Calculated properties

Compound & System & Functional & Remark & Result \\
\hline
baddeleyite (zirconium(IV) oxide) & Nb$_{\mathrm{Zr}}$–Sc$_{\mathrm{Zr}}$ complex, charge -1, spin 1/2, about C1 symmetry, nucleus: Zr with 7 O at 2.06 to 2.27 Å, 3.32 Å from the atom with the most spin & r²SCAN on HSE06 geometries & not checked against measurements & ⁹¹Zr nuclear quadrupole coupling constant (NQCC) -21.9 MHz \\
SiO2 on Si(001) & added P atom (bonded to 3 Si at 2.29 to 2.31 Å; 0.6 Å into the Si from the interface) at a Si dangling bond (backed by three Si, a model of the Pb1 centre) with P in place of the Si (charge 0; 0.6 Å into the Si from the interface) in a stack & r²SCAN ΔSCF on HSE06 geometries & atoms' shifts narrowly missed their lab check; one small model of the interface & P 2p3/2 BE (vs. Si VBM, calibrated to one measured peak) 128.65 eV \\